Calculations on SrAg3 (space group P63/mmc) with optB88-vdW (remark: doubtful: it includes the strain energy of another functional's geometry) yield a ΔE (vs. R-3m phase) of -24.08 meV per atom.
With BLYP, we obtain for sodium bismuth sulfide (space group P4/mmm) (remark: doubtful: it includes the strain energy of another functional's geometry) a ΔE (vs. R-3m phase) of 104.4 meV per atom.
Calculations on Pt3Ag5 (space group P4/mmm) with HSE06 (remark: doubtful: it includes the strain energy of another functional's geometry) yield a ΔE (vs. R-3m phase) of 39.24 meV per atom.
With SCAN, we obtain for selenium disulfide (space group P63/mmc) (remark: doubtful: it includes the strain energy of another functional's geometry) a ΔE (vs. R-3m phase) of 306.3 meV per atom.
With PET-MAD-S 1.6 (machine-learned potential), we obtain for titanium diselenide (space group Pnma) (remark: doubtful: it includes the strain energy of another functional's geometry) a ΔE (vs. R-3m phase) of 73.05 meV per atom.
Calculations on nickel ditelluride (space group P63/mmc) with vdW-DF3-opt2 (remark: doubtful: it includes the strain energy of another functional's geometry) yield a ΔE (vs. R-3m phase) of 72.94 meV per atom.
Calculations on CsVCl6 (space group C2/m) with r2SCAN yield a ΔE (vs. R-3m phase) of 0.83 meV per atom.
With LAK, we obtain for CuAu-ordered In0.5Ga0.5Sb a ΔE (vs. R-3m phase) of -371.3 meV per atom.